Simulation summary

Calculations on Ag5Al in P4/mmm (+1.5% uniaxial strain along [100], other dimensions held) with HSE06 yield a calculated bandgap energy of 0.00 eV.
With evGW@r2SCAN, we obtain for TlRb2PO4 in Imm2 (lattice fixed to that of K2TlPO4) a calculated bandgap energy of 6.53 eV.
With DD-PBE0, we obtain for RbCdBiI6 in P312 (at 6 GPa) a calculated bandgap energy of 3.64 eV.
Calculations on Ca4N2BrI in R-3m with r2SCANh yield a calculated bandgap energy of 3.41 eV.